Computed values

With HSE06, we obtain for WAlO4 in C2/m (+3% biaxial strain in the (100) plane, other dimensions held) a theoretical minimum direct band gap of 2.321 eV, an E_strain of 31.86 meV/atom and a mean biaxial stress (tension positive) of 16.67 GPa. Calculations on Sc2Zn2O5 in P-3m1 with GW (G₀W₀@PBE) yield a theoretical minimum direct band gap of 3.874 eV. Calculations on PF3 in Ama2 (+1.5% biaxial strain in the (100) plane, other dimensions held) with GW (G₀W₀@r2SCAN) yield a theoretical minimum direct band gap of 10.65 eV. Calculations on C8H12S4 in P-1 with HSE06+D3(BJ) yield a theoretical minimum direct band gap of 2.708 eV. With HSE06, we obtain for the barium tungsten oxide Ba3WO6 in Fm-3m (at a pressure of 5 GPa) a theoretical minimum direct band gap of 4.241 eV and a direction-averaged hole mass m_h (harmonic mean) of 0.904 m_e. With HSE06, we obtain for LaNaSeSO8 in P3m1 a theoretical minimum direct band gap of 6.004 eV. With r2SCAN+rVV10, we obtain for the palladium gallium fluoride PdGa2F8 in C2/m (at a pressure of 4 GPa) a theoretical minimum direct band gap of 0.733 eV. With evGW0@r2SCAN, we obtain for TlVF8 in Amm2 (+2% uniaxial strain along [001]) a theoretical minimum direct band gap of 5.657 eV. Calculations on Na6Si2O7 in P2/c (ε_biax = +2% in the (001) plane, all other strains zero) with GW (G₀W₀@r2SCAN) yield a theoretical minimum direct band gap of 6.019 eV. With DD-r2SCANH, we obtain for TiSeO in P31 (keeping the GeSeO lattice) a theoretical minimum direct band gap of 2.380 eV. Calculations on ZrS2O8 in C2/m with r²SCAN yield a theoretical minimum direct band gap of 3.969 eV. With evGW@r2SCAN, we obtain for CoRh3As4S4 in R3 a theoretical minimum direct band gap of 2.146 eV. With HSE06, we obtain for the strontium nitride SrN6 in Fddd a theoretical minimum direct band gap of 4.940 eV. Calculations on CuGaSi2O6 in R3 (at a pressure of 5 GPa) with TASK yield a theoretical minimum direct band gap of 1.807 eV. With r2SCANh, we obtain for ordered BeGe0.5Si0.5Sb2 in I-4 a theoretical minimum direct band gap of 1.171 eV. Calculations on Pb3Hg4Se2Te5 in R3m with HSE06 yield a theoretical minimum direct band gap of 0.651 eV.